With HSE06, we obtain for Cs1 Ni1 O2 Rb1 (Cmcm) a mean interatomic distance between rubidium and its 5 nearest neighbouring atoms of 3.044 Å.